Relaxed structures from a DFT study of an adatom of Co on free-standing monolayer 1T-HfS2

They can include metastable forms and reference structures, such as a clean host or a free molecule. Learned potentials proposed many of the starting structures, and made any amorphous part.

A slab (CoHf36S72, charge +2, net moment 3 μB), relaxed in r2SCAN+rVV10:
109
Lattice="21.7999 0 0 -10.8999 18.8793 0 0 0 19" pbc="T T F"
S 19.982 1.05 7.645
S 1.84 1.084 7.673
S 5.461 1.073 7.736
S 9.083 1.071 7.746
S 12.705 1.072 7.736
S 16.325 1.084 7.673
S 0.041 4.201 7.673
S 3.673 4.22 7.732
S 14.493 4.22 7.732
S 18.125 4.201 7.673
S -1.817 7.343 7.704
S 1.841 7.342 7.736
S 16.324 7.342 7.736
S -3.642 10.487 7.715
S 0.007 10.487 7.715
S 3.651 10.479 7.746
S 14.515 10.479 7.746
S -5.457 13.631 7.715
S -1.817 13.636 7.712
S 1.823 13.631 7.715
S 5.463 13.615 7.736
S 9.083 13.59 7.732
S 12.702 13.615 7.735
S 7.283 16.745 7.673
S 10.882 16.745 7.673
S -7.268 16.783 7.704
S -3.633 16.791 7.715
S -0.002 16.791 7.715
S 3.633 16.783 7.704
S 7.271 4.21 7.78
S 10.894 4.21 7.78
S 5.463 7.341 7.78
S 9.083 7.343 7.801
S 12.702 7.341 7.78
S 7.275 10.479 7.78
S 10.891 10.479 7.78
Hf -1.817 3.223 8.966
Hf -10.835 18.842 8.966
Hf 7.201 18.843 8.967
Hf 1.916 3.206 9.099
Hf 16.249 3.205 9.099
Hf -3.642 6.332 9.143
Hf 0.007 6.333 9.143
Hf -1.817 9.456 9.139
Hf -3.629 12.59 9.149
Hf -0.005 12.59 9.149
Hf 9.083 15.618 9.099
Hf -9.055 15.708 9.143
Hf -5.437 15.726 9.139
Hf -1.817 15.729 9.149
Hf 1.803 15.726 9.14
Hf 5.42 15.709 9.143
Hf -7.23 18.868 9.143
Hf 3.596 18.868 9.143
Hf 5.491 3.146 9.217
Hf 12.675 3.146 9.217
Hf 9.083 3.151 9.211
Hf 3.652 6.331 9.217
Hf 7.274 6.299 9.241
Hf 10.892 6.299 9.241
Hf 14.514 6.331 9.216
Hf 5.452 9.439 9.211
Hf 9.083 9.432 9.241
Hf 12.713 9.439 9.211
Hf -5.449 9.455 9.161
Hf 1.815 9.455 9.161
Hf -7.254 12.581 9.161
Hf 3.62 12.582 9.161
Hf 7.244 12.552 9.217
Hf 10.922 12.552 9.216
Hf -3.622 18.872 9.161
Hf -0.012 18.872 9.161
S -1.817 5.197 10.53
S -9.126 17.856 10.53
S 5.491 17.856 10.53
S -0.02 2.087 10.569
S 3.602 2.093 10.587
S 7.265 2.078 10.638
S 10.9 2.078 10.638
S 14.564 2.093 10.587
S 18.185 2.088 10.57
S 1.796 5.221 10.587
S 16.37 5.222 10.587
S -3.624 8.384 10.589
S -0.01 8.384 10.589
S 3.614 8.402 10.638
S 14.551 8.402 10.637
S -5.443 11.543 10.598
S -1.817 11.535 10.585
S 1.808 11.543 10.598
S 5.432 11.55 10.638
S 12.734 11.55 10.637
S -7.27 14.698 10.589
S -3.637 14.687 10.585
S 0.002 14.687 10.585
S 3.635 14.698 10.59
S 7.277 14.715 10.587
S 10.889 14.715 10.587
S -5.463 17.827 10.589
S -1.817 17.822 10.598
S 1.828 17.828 10.59
S 9.083 17.854 10.57
S 5.437 5.238 10.651
S 9.083 5.234 10.668
S 12.728 5.239 10.651
S 7.256 8.398 10.668
S 10.909 8.398 10.668
S 9.083 11.553 10.651
Co 19.983 1.05 11.355

A slab (CoHf36S72, charge +2, net moment 3 μB), relaxed in r2SCAN+rVV10:
109
Lattice="21.7999 0 0 -10.8999 18.8793 0 0 0 19" pbc="T T F"
S 1.907 1.101 7.523
S 19.893 1.102 7.524
S 10.9 16.679 7.524
S 5.506 1.087 7.696
S 16.295 1.088 7.7
S -0.001 4.18 7.685
S 3.694 4.226 7.697
S 18.106 4.226 7.7
S -1.832 7.341 7.724
S 1.831 7.341 7.723
S -3.646 10.481 7.742
S 0 10.487 7.726
S 3.647 10.481 7.742
S -5.458 13.622 7.721
S -1.818 13.636 7.724
S 1.819 13.637 7.726
S 5.459 13.624 7.724
S 9.089 13.569 7.699
S 12.712 13.568 7.698
S -7.28 16.79 7.683
S -3.626 16.795 7.72
S 0.002 16.798 7.74
S 3.628 16.796 7.724
S 7.281 16.791 7.686
S 9.095 1.071 7.766
S 12.708 1.071 7.769
S 7.293 4.212 7.78
S 10.902 4.207 7.806
S 14.508 4.211 7.784
S 5.474 7.342 7.768
S 9.094 7.337 7.806
S 12.709 7.337 7.808
S 16.327 7.341 7.77
S 7.28 10.47 7.768
S 10.901 10.459 7.782
S 14.521 10.469 7.769
Hf 0 0.001 8.574
Hf 3.723 0.037 9.039
Hf 18.079 0.037 9.042
Hf 1.893 3.206 9.039
Hf 19.908 3.206 9.043
Hf 9.071 15.638 9.042
Hf 12.73 15.637 9.039
Hf 0 6.313 9.128
Hf -5.433 15.724 9.124
Hf 5.434 15.724 9.13
Hf 10.9 0 9.198
Hf 5.496 3.173 9.195
Hf 9.097 3.154 9.237
Hf 12.704 3.154 9.241
Hf 16.307 3.172 9.199
Hf -3.648 6.326 9.185
Hf 3.648 6.326 9.181
Hf 7.28 6.302 9.239
Hf 14.522 6.301 9.242
Hf -5.449 9.441 9.199
Hf -1.813 9.449 9.162
Hf 1.814 9.449 9.16
Hf 5.45 9.44 9.199
Hf 9.083 9.425 9.238
Hf 12.718 9.425 9.241
Hf 10.901 12.534 9.197
Hf -7.245 12.557 9.182
Hf -3.624 12.585 9.159
Hf 0 12.587 9.162
Hf 3.625 12.585 9.16
Hf 7.246 12.558 9.182
Hf -1.81 15.726 9.157
Hf 1.811 15.726 9.16
Hf -3.597 18.876 9.178
Hf 3.598 18.877 9.184
Hf 10.9 6.294 9.261
S 0.002 1.982 10.426
S -9.183 17.89 10.425
S 9.185 17.89 10.427
S 3.59 2.073 10.527
S 18.211 2.073 10.531
S 10.901 14.736 10.529
S 7.249 2.083 10.637
S 14.551 2.084 10.642
S -1.803 5.196 10.557
S 1.805 5.195 10.555
S 5.429 5.236 10.638
S 16.372 5.237 10.642
S -3.617 8.391 10.624
S 0.001 8.369 10.59
S 3.618 8.389 10.621
S -1.816 11.54 10.6
S 1.816 11.539 10.6
S -5.443 11.553 10.622
S 5.444 11.552 10.622
S 9.08 11.56 10.639
S 12.721 11.561 10.64
S -7.302 14.72 10.554
S -3.652 14.696 10.587
S 0 14.684 10.599
S 3.652 14.695 10.59
S 7.304 14.72 10.556
S -5.498 17.844 10.553
S -1.827 17.818 10.619
S 1.825 17.818 10.622
S 5.5 17.845 10.557
S 10.899 2.081 10.664
S 9.076 5.24 10.683
S 12.724 5.24 10.686
S 7.253 8.4 10.664
S 10.9 8.4 10.684
S 14.549 8.4 10.666
Co 0.002 0.001 11.477

A slab (CoHf36S72, charge +2, net moment 1 μB), relaxed in r2SCAN+rVV10:
109
Lattice="21.7999 0 0 -10.8999 18.8793 0 0 0 19" pbc="T T F"
S 1.811 1.048 7.773
S 16.359 1.047 7.772
S 19.985 1.048 7.777
S 5.449 1.054 7.786
S 9.084 1.053 7.784
S 12.719 1.054 7.785
S -0.005 4.191 7.768
S 3.649 4.203 7.765
S 7.267 4.196 7.789
S 10.902 4.196 7.789
S 14.52 4.203 7.764
S 18.174 4.191 7.768
S -1.816 7.338 7.773
S 1.823 7.34 7.776
S 5.454 7.339 7.784
S 9.085 7.339 7.79
S 12.716 7.34 7.785
S 16.347 7.34 7.778
S -3.633 10.489 7.772
S 0.001 10.489 7.77
S 3.638 10.487 7.774
S 7.271 10.487 7.781
S 10.899 10.488 7.783
S 14.531 10.488 7.777
S -5.451 13.64 7.775
S -1.816 13.638 7.772
S 1.819 13.639 7.772
S 5.456 13.634 7.776
S 9.085 13.621 7.761
S 12.713 13.635 7.779
S -7.27 16.787 7.781
S -3.636 16.785 7.778
S 0.003 16.785 7.777
S 3.639 16.787 7.778
S 7.27 16.79 7.769
S 10.899 16.789 7.771
Hf 16.294 3.182 9.15
Hf 5.474 3.144 9.236
Hf 9.084 3.149 9.224
Hf 12.694 3.144 9.236
Hf -1.815 3.172 9.182
Hf 1.874 3.183 9.151
Hf -3.637 6.309 9.209
Hf 0.006 6.31 9.208
Hf 3.644 6.316 9.23
Hf 7.272 6.296 9.231
Hf 10.897 6.296 9.232
Hf 14.525 6.317 9.231
Hf -5.446 9.448 9.208
Hf -1.815 9.445 9.206
Hf 1.815 9.448 9.205
Hf 5.453 9.439 9.215
Hf 9.084 9.435 9.226
Hf 12.717 9.439 9.218
Hf -7.257 12.584 9.209
Hf -3.629 12.588 9.209
Hf -0.001 12.588 9.208
Hf 3.627 12.584 9.205
Hf 7.253 12.566 9.226
Hf 10.916 12.566 9.228
Hf -9.07 15.72 9.214
Hf -5.444 15.729 9.214
Hf -1.815 15.73 9.211
Hf 1.814 15.729 9.211
Hf 5.44 15.72 9.21
Hf 9.084 15.665 9.151
Hf -10.876 18.866 9.179
Hf -7.25 18.876 9.22
Hf -3.627 18.873 9.216
Hf -0.004 18.873 9.215
Hf 3.619 18.876 9.218
Hf 7.246 18.866 9.18
S 3.617 2.107 10.642
S 14.553 2.106 10.641
S -1.814 5.227 10.645
S 1.816 5.23 10.637
S 16.354 5.229 10.637
S -3.63 8.387 10.647
S 0 8.387 10.646
S -5.447 11.538 10.648
S -1.815 11.536 10.646
S 1.817 11.538 10.646
S -3.632 14.683 10.65
S 0.003 14.683 10.648
S 3.639 14.684 10.649
S 7.281 14.69 10.636
S 10.886 14.69 10.638
S 5.47 17.834 10.648
S 0.044 2.123 10.703
S 7.269 2.092 10.664
S 10.901 2.092 10.664
S 18.127 2.122 10.703
S 5.447 5.244 10.661
S 9.085 5.241 10.665
S 12.723 5.243 10.661
S 3.63 8.396 10.656
S 7.265 8.393 10.661
S 10.904 8.393 10.662
S 14.539 8.395 10.658
S 5.446 11.539 10.655
S 9.084 11.539 10.656
S 12.723 11.539 10.658
S -7.269 14.685 10.652
S -9.1 17.836 10.65
S -5.454 17.831 10.656
S -1.815 17.827 10.654
S 1.824 17.83 10.654
S 9.085 17.777 10.706
Co 19.985 1.045 11.239

A slab (CoHf36S72, net moment 1 μB), relaxed in r2SCAN+rVV10:
109
Lattice="21.7999 0 0 -10.8999 18.8793 0 0 0 19" pbc="T T F"
S 19.985 1.038 7.812
S 1.813 1.049 7.885
S 5.447 1.048 7.886
S 9.084 1.047 7.883
S 12.721 1.048 7.885
S 16.356 1.05 7.883
S 0.009 4.198 7.867
S 3.628 4.193 7.887
S 7.265 4.197 7.886
S 10.903 4.197 7.885
S 14.539 4.193 7.885
S 18.16 4.197 7.866
S -1.815 7.341 7.882
S 1.818 7.342 7.885
S 5.449 7.342 7.887
S 9.084 7.345 7.887
S 12.719 7.342 7.885
S 16.35 7.342 7.882
S -3.632 10.489 7.885
S 0.001 10.489 7.886
S 3.634 10.49 7.887
S 7.268 10.493 7.89
S 10.899 10.494 7.889
S 14.534 10.491 7.885
S -5.45 13.637 7.886
S -1.815 13.636 7.886
S 1.818 13.637 7.888
S 5.453 13.639 7.891
S 9.084 13.64 7.884
S 12.715 13.639 7.889
S -7.269 16.785 7.891
S -3.634 16.782 7.887
S 0.003 16.782 7.887
S 3.638 16.784 7.891
S 7.267 16.787 7.882
S 10.901 16.787 7.882
Hf 3.632 0.007 9.329
Hf 7.267 0.003 9.322
Hf 10.902 0.004 9.323
Hf 14.537 0.008 9.327
Hf 18.181 0.008 9.308
Hf 21.791 0.008 9.312
Hf 1.805 3.15 9.306
Hf 5.444 3.143 9.326
Hf 9.084 3.148 9.316
Hf 12.724 3.145 9.324
Hf 16.365 3.148 9.305
Hf 19.986 3.124 9.28
Hf -3.63 6.284 9.313
Hf -0.003 6.285 9.315
Hf 3.631 6.292 9.324
Hf 7.267 6.29 9.322
Hf 10.901 6.291 9.321
Hf 14.537 6.291 9.321
Hf -5.447 9.437 9.32
Hf -1.816 9.437 9.321
Hf 1.816 9.438 9.322
Hf 5.45 9.437 9.322
Hf 9.084 9.44 9.326
Hf 12.718 9.437 9.32
Hf -7.263 12.587 9.322
Hf -3.632 12.586 9.322
Hf 0 12.586 9.323
Hf 3.632 12.588 9.323
Hf 7.26 12.586 9.332
Hf 10.907 12.586 9.332
Hf -9.083 15.736 9.325
Hf -5.45 15.736 9.324
Hf -1.816 15.735 9.323
Hf 1.818 15.737 9.324
Hf 5.451 15.738 9.329
Hf 9.084 15.722 9.287
S -1.817 5.22 10.746
S 0.053 2.119 10.805
S 3.641 2.1 10.758
S 7.271 2.099 10.757
S 10.898 2.099 10.756
S 14.528 2.1 10.757
S 18.117 2.119 10.804
S 1.814 5.243 10.757
S 5.449 5.245 10.76
S 9.084 5.244 10.758
S 12.72 5.245 10.758
S 16.354 5.243 10.755
S -3.632 8.385 10.754
S 0 8.385 10.756
S 3.634 8.392 10.76
S 7.266 8.391 10.76
S 10.903 8.391 10.759
S 14.535 8.391 10.757
S -5.449 11.537 10.758
S -1.816 11.536 10.758
S 1.817 11.537 10.76
S 5.449 11.538 10.763
S 9.084 11.54 10.762
S 12.72 11.537 10.761
S -7.268 14.686 10.76
S -3.633 14.684 10.759
S 0.001 14.685 10.76
S 3.636 14.686 10.762
S 7.276 14.688 10.757
S 10.893 14.689 10.757
S -9.097 17.838 10.761
S -5.45 17.832 10.761
S -1.816 17.832 10.758
S 1.819 17.833 10.76
S 5.466 17.84 10.759
S 9.083 17.792 10.805
Co 19.985 1.073 11.188

A slab (CoHf36S72, net moment 3 μB), relaxed in r2SCAN+rVV10:
109
Lattice="21.7999 0 0 -10.8999 18.8793 0 0 0 19" pbc="T T F"
S 1.809 1.047 7.797
S 16.359 1.048 7.796
S 19.985 1.049 7.789
S 5.447 1.051 7.79
S 9.084 1.05 7.792
S 12.721 1.051 7.789
S -0.005 4.189 7.796
S 3.638 4.198 7.781
S 7.266 4.196 7.793
S 10.903 4.197 7.793
S 14.53 4.198 7.781
S 18.173 4.189 7.796
S -1.816 7.337 7.798
S 1.817 7.338 7.79
S 5.451 7.341 7.794
S 9.084 7.342 7.791
S 12.718 7.341 7.794
S 16.351 7.339 7.79
S -3.632 10.487 7.793
S 0 10.487 7.793
S 3.635 10.488 7.793
S 7.269 10.49 7.794
S 10.9 10.49 7.794
S 14.533 10.488 7.793
S -5.45 13.637 7.793
S -1.816 13.635 7.791
S 1.819 13.637 7.793
S 5.454 13.637 7.79
S 9.085 13.631 7.781
S 12.715 13.638 7.791
S -7.27 16.784 7.799
S -3.634 16.782 7.793
S 0.003 16.782 7.792
S 3.639 16.785 7.798
S 7.271 16.79 7.796
S 10.899 16.79 7.797
Hf 3.642 -0.002 9.236
Hf 7.269 -0.001 9.228
Hf 10.9 -0.001 9.227
Hf 14.527 -0.001 9.234
Hf 5.467 3.144 9.24
Hf 9.084 3.149 9.225
Hf 12.702 3.145 9.24
Hf -1.816 3.164 9.216
Hf 1.862 3.172 9.188
Hf 16.307 3.172 9.188
Hf -3.635 6.301 9.235
Hf 0.003 6.301 9.235
Hf 3.64 6.308 9.24
Hf 7.269 6.294 9.234
Hf 10.899 6.294 9.234
Hf 14.529 6.308 9.241
Hf -5.448 9.441 9.228
Hf -1.816 9.442 9.23
Hf 1.817 9.441 9.228
Hf 5.452 9.439 9.225
Hf 9.084 9.439 9.235
Hf 12.716 9.439 9.225
Hf -7.264 12.586 9.228
Hf -3.632 12.586 9.23
Hf 0.001 12.586 9.23
Hf 3.633 12.586 9.228
Hf 7.257 12.574 9.241
Hf 10.911 12.574 9.241
Hf -9.077 15.727 9.236
Hf -5.447 15.732 9.231
Hf -1.815 15.733 9.23
Hf 1.816 15.732 9.23
Hf 5.446 15.728 9.235
Hf 9.085 15.681 9.188
Hf -10.884 18.871 9.218
Hf 7.253 18.871 9.216
S 0.055 2.129 10.735
S 3.628 2.104 10.661
S 7.271 2.096 10.671
S 10.898 2.096 10.671
S 14.541 2.104 10.661
S 18.114 2.129 10.735
S -1.816 5.232 10.683
S 1.819 5.235 10.661
S 5.45 5.244 10.676
S 9.084 5.242 10.668
S 12.719 5.244 10.676
S 16.349 5.235 10.661
S -3.631 8.39 10.669
S 0 8.39 10.669
S 3.634 8.395 10.671
S 7.265 8.392 10.668
S 10.903 8.392 10.668
S 14.535 8.395 10.671
S -5.449 11.537 10.67
S -1.815 11.537 10.667
S 1.818 11.537 10.669
S 5.447 11.536 10.672
S 9.084 11.539 10.676
S 12.721 11.536 10.672
S -7.266 14.685 10.67
S -3.633 14.685 10.668
S 0.002 14.685 10.667
S 3.635 14.686 10.669
S 7.276 14.687 10.661
S 10.892 14.687 10.662
S -9.093 17.837 10.685
S -5.45 17.831 10.669
S -1.815 17.831 10.669
S 1.819 17.831 10.668
S 5.462 17.837 10.683
S 9.084 17.768 10.736
Co 19.984 1.049 11.219

A slab (CoHf36S72, net moment 3 μB), relaxed in r2SCAN+rVV10:
109
Lattice="21.7999 0 0 -10.8999 18.8793 0 0 0 19" pbc="T T F"
S 1.878 1.084 7.619
S 19.922 1.084 7.628
S 10.901 16.71 7.629
S 5.481 1.072 7.727
S 16.317 1.071 7.723
S -0.002 4.191 7.725
S 3.669 4.21 7.728
S 18.132 4.21 7.729
S -1.825 7.342 7.735
S 1.824 7.342 7.739
S -0.001 10.487 7.741
S 3.64 10.483 7.75
S -5.454 13.627 7.735
S -1.818 13.635 7.74
S 1.816 13.634 7.736
S 5.453 13.626 7.737
S 9.087 13.595 7.723
S 12.712 13.597 7.729
S -7.271 16.78 7.725
S -3.629 16.787 7.739
S -0.001 16.789 7.749
S 3.628 16.787 7.737
S 7.267 16.781 7.722
S 9.09 1.061 7.759
S 12.709 1.061 7.762
S 7.28 4.203 7.775
S 10.9 4.201 7.784
S 14.519 4.203 7.775
S 5.464 7.341 7.759
S 9.088 7.339 7.784
S 12.711 7.338 7.78
S 16.335 7.341 7.762
S -3.642 10.483 7.75
S 7.274 10.475 7.763
S 10.899 10.472 7.775
S 14.525 10.475 7.763
Hf 0.002 0.001 8.822
Hf 3.683 0.019 9.115
Hf 18.118 0.018 9.114
Hf 1.857 3.182 9.115
Hf 19.942 3.182 9.121
Hf 9.076 15.678 9.115
Hf 12.726 15.679 9.121
Hf 7.287 -0.001 9.188
Hf 10.901 0.001 9.198
Hf 14.516 0 9.187
Hf 5.474 3.16 9.202
Hf 9.092 3.151 9.221
Hf 12.711 3.151 9.219
Hf 16.328 3.159 9.201
Hf -3.643 6.311 9.189
Hf 0 6.308 9.164
Hf 3.643 6.31 9.188
Hf 7.275 6.297 9.221
Hf 10.901 6.294 9.233
Hf 14.528 6.297 9.221
Hf -5.45 9.439 9.199
Hf -1.817 9.444 9.178
Hf 1.816 9.444 9.177
Hf 5.451 9.439 9.199
Hf 9.084 9.432 9.221
Hf 12.718 9.432 9.221
Hf -7.255 12.569 9.189
Hf -3.629 12.584 9.178
Hf 0 12.586 9.179
Hf 3.63 12.585 9.177
Hf 7.257 12.57 9.187
Hf 10.902 12.559 9.202
Hf -5.439 15.727 9.164
Hf -1.813 15.729 9.178
Hf 1.814 15.73 9.176
Hf 5.44 15.727 9.161
S 0.004 2.081 10.544
S -9.095 17.842 10.544
S 9.096 17.838 10.545
S 3.61 2.084 10.583
S 7.26 2.09 10.641
S 14.542 2.09 10.641
S 18.193 2.084 10.585
S -1.811 5.226 10.598
S 1.815 5.225 10.6
S 5.44 5.242 10.642
S 16.363 5.242 10.647
S -3.624 8.392 10.63
S 0.002 8.383 10.612
S 3.627 8.392 10.629
S -5.444 11.545 10.631
S -1.815 11.538 10.622
S 1.818 11.538 10.618
S 5.448 11.545 10.633
S 9.082 11.549 10.642
S 12.721 11.549 10.647
S -7.278 14.698 10.597
S -3.638 14.689 10.612
S 0.002 14.685 10.617
S 3.643 14.689 10.611
S 7.282 14.698 10.594
S 10.901 14.714 10.586
S -5.467 17.838 10.599
S -1.819 17.824 10.629
S 1.822 17.824 10.632
S 5.47 17.836 10.595
S 10.902 2.09 10.651
S 9.081 5.243 10.669
S 12.722 5.242 10.665
S 7.261 8.396 10.652
S 10.901 8.396 10.664
S 14.543 8.397 10.652
Co 21.798 0 11.381

A slab (CoHf36S72, charge +1, net moment 2 μB), relaxed in r2SCAN+rVV10:
109
Lattice="21.7999 0 0 -10.8999 18.8793 0 0 0 19" pbc="T T F"
S 1.808 1.045 7.778
S 16.36 1.046 7.779
S 19.984 1.05 7.789
S 5.448 1.052 7.781
S 9.084 1.05 7.777
S 12.72 1.052 7.781
S -0.008 4.19 7.779
S 3.644 4.202 7.765
S 7.265 4.197 7.781
S 10.903 4.197 7.781
S 14.525 4.201 7.766
S 18.176 4.19 7.78
S -1.816 7.337 7.784
S 1.818 7.339 7.782
S 5.451 7.34 7.78
S 9.084 7.342 7.784
S 12.718 7.34 7.781
S 16.35 7.339 7.782
S -3.631 10.488 7.777
S -0.001 10.488 7.777
S 3.635 10.488 7.777
S 7.269 10.49 7.78
S 10.899 10.49 7.78
S 14.533 10.488 7.777
S -5.449 13.637 7.777
S -1.816 13.635 7.776
S 1.817 13.637 7.776
S 5.454 13.636 7.78
S 9.084 13.625 7.764
S 12.714 13.636 7.781
S -7.27 16.785 7.782
S -3.634 16.781 7.777
S 0.002 16.781 7.776
S 3.639 16.785 7.782
S 7.269 16.793 7.779
S 10.899 16.792 7.779
Hf 5.474 3.143 9.228
Hf 9.085 3.149 9.212
Hf 12.696 3.143 9.228
Hf -1.815 3.169 9.201
Hf 1.871 3.178 9.157
Hf 16.299 3.176 9.158
Hf -3.637 6.306 9.219
Hf 0.005 6.307 9.219
Hf 3.642 6.315 9.228
Hf 7.271 6.296 9.223
Hf 10.897 6.296 9.223
Hf 14.527 6.314 9.229
Hf -5.446 9.447 9.211
Hf -1.816 9.444 9.215
Hf 1.814 9.447 9.21
Hf 5.452 9.439 9.212
Hf 9.084 9.436 9.222
Hf 12.717 9.439 9.212
Hf -7.258 12.585 9.21
Hf -3.63 12.588 9.213
Hf -0.002 12.588 9.214
Hf 3.626 12.586 9.209
Hf 7.252 12.57 9.226
Hf 10.915 12.569 9.227
Hf -9.073 15.722 9.218
Hf -5.446 15.731 9.214
Hf -1.816 15.73 9.213
Hf 1.813 15.731 9.213
Hf 5.441 15.723 9.218
Hf 9.084 15.671 9.158
Hf -10.879 18.868 9.2
Hf -7.252 18.877 9.218
Hf -3.628 18.874 9.209
Hf -0.004 18.874 9.209
Hf 3.62 18.877 9.218
Hf 7.249 18.868 9.2
S 3.624 2.107 10.641
S 14.543 2.107 10.641
S 1.821 5.231 10.641
S 16.347 5.231 10.642
S 1.817 11.538 10.65
S 7.28 14.688 10.64
S 10.888 14.688 10.641
S -1.816 17.831 10.65
S 0.05 2.126 10.709
S 7.27 2.094 10.655
S 10.898 2.094 10.655
S 18.119 2.126 10.709
S -1.816 5.233 10.657
S 5.45 5.244 10.654
S 9.084 5.242 10.655
S 12.718 5.244 10.655
S -3.633 8.39 10.654
S 0.002 8.389 10.653
S 3.632 8.396 10.655
S 7.265 8.393 10.655
S 10.903 8.393 10.655
S 14.535 8.396 10.656
S -5.449 11.538 10.65
S -1.816 11.537 10.651
S 5.446 11.537 10.654
S 9.084 11.539 10.653
S 12.722 11.537 10.655
S -7.268 14.685 10.653
S -3.633 14.685 10.651
S 0.001 14.685 10.651
S 3.636 14.685 10.652
S -9.092 17.836 10.656
S -5.451 17.832 10.653
S 1.819 17.832 10.652
S 5.46 17.836 10.655
S 9.084 17.776 10.709
Co 19.984 1.051 11.236

A slab (CoHf36S72, charge +1, net moment 2 μB), relaxed in r2SCAN+rVV10:
109
Lattice="21.7999 0 0 -10.8999 18.8793 0 0 0 19" pbc="T T F"
S 1.881 1.085 7.629
S 19.925 1.085 7.619
S 10.903 16.711 7.625
S 5.484 1.073 7.737
S 16.316 1.074 7.722
S 0.004 4.193 7.72
S 3.672 4.212 7.735
S 18.131 4.214 7.723
S -1.823 7.345 7.738
S 1.827 7.344 7.741
S 0 10.489 7.744
S -5.452 13.629 7.745
S -1.817 13.637 7.747
S 1.816 13.635 7.743
S 5.453 13.626 7.737
S 9.089 13.594 7.728
S 12.715 13.596 7.732
S -7.267 16.784 7.727
S -3.628 16.789 7.747
S 3.627 16.788 7.736
S 7.27 16.782 7.714
S 9.09 1.062 7.771
S 12.707 1.062 7.764
S 7.28 4.203 7.782
S 10.899 4.203 7.79
S 14.519 4.205 7.772
S 5.466 7.342 7.769
S 9.089 7.339 7.791
S 12.711 7.34 7.788
S 16.336 7.344 7.764
S -3.64 10.486 7.752
S 3.641 10.484 7.751
S 7.275 10.475 7.767
S 10.901 10.473 7.777
S 14.527 10.477 7.767
S -0.001 16.791 7.753
Hf 0 0 8.818
Hf 3.684 0.017 9.121
Hf 18.117 0.018 9.102
Hf 1.858 3.181 9.115
Hf 19.943 3.181 9.105
Hf 9.074 15.678 9.108
Hf 12.726 15.68 9.115
Hf 7.287 -0.001 9.194
Hf 10.901 0.001 9.202
Hf 14.514 0 9.183
Hf 5.474 3.16 9.21
Hf 9.091 3.151 9.227
Hf 12.711 3.151 9.22
Hf 16.328 3.16 9.195
Hf -3.641 6.311 9.184
Hf 0.001 6.308 9.161
Hf 3.642 6.311 9.192
Hf 7.274 6.298 9.226
Hf 10.901 6.294 9.237
Hf 14.528 6.298 9.219
Hf -5.449 9.44 9.201
Hf -1.815 9.446 9.179
Hf 1.817 9.446 9.178
Hf 5.451 9.439 9.202
Hf 9.084 9.432 9.224
Hf 12.718 9.432 9.222
Hf -7.254 12.57 9.191
Hf -3.627 12.584 9.182
Hf 0.001 12.587 9.181
Hf 3.629 12.585 9.177
Hf 7.255 12.57 9.186
Hf 10.901 12.558 9.204
Hf -5.437 15.725 9.17
Hf -1.812 15.73 9.183
Hf 1.813 15.73 9.177
Hf 5.437 15.726 9.156
S -0.003 2.083 10.536
S -9.1 17.84 10.54
S 9.095 17.84 10.532
S 3.605 2.083 10.588
S 7.26 2.09 10.647
S 14.544 2.089 10.635
S 18.195 2.082 10.573
S -1.813 5.224 10.587
S 1.811 5.226 10.593
S 5.439 5.243 10.645
S 16.363 5.241 10.635
S -3.624 8.39 10.627
S 0 8.382 10.612
S 3.625 8.393 10.63
S -5.445 11.544 10.631
S -1.815 11.537 10.62
S 1.817 11.538 10.618
S 5.446 11.547 10.628
S 12.72 11.549 10.642
S 9.08 11.55 10.64
S -7.282 14.697 10.597
S -3.64 14.688 10.618
S 0.003 14.684 10.619
S 3.644 14.69 10.609
S 7.282 14.7 10.587
S 10.898 14.717 10.581
S -5.468 17.837 10.599
S -1.818 17.824 10.633
S 1.824 17.824 10.627
S 5.472 17.838 10.584
S 10.903 2.089 10.655
S 9.081 5.243 10.668
S 12.723 5.242 10.663
S 7.259 8.397 10.655
S 10.901 8.396 10.665
S 14.542 8.395 10.653
Co 21.795 0.002 11.381
